First-principles data

[r2SCAN+rVV10] monolayer of GeSe isostructural with SnS, at -2% strain along the armchair axis with the other axis held, uniform polarization reversal at fixed lattice, s is the path length over all atoms (remark: not checked against measurements): ferroelectric displacement of the metal ions along armchair at s = 0.15 Å = 0.47 angstrom, ferroelectric displacement of the metal ions along armchair at s = 0.37 Å = 0.32 angstrom, ferroelectric displacement of the metal ions along armchair at s = 0.56 Å = 0.18 angstrom, ferroelectric displacement of the metal ions along armchair at s = 0.82 Å = 0.02 angstrom, ferroelectric displacement of the metal ions along armchair at s = 0.99 Å = 0.00 angstrom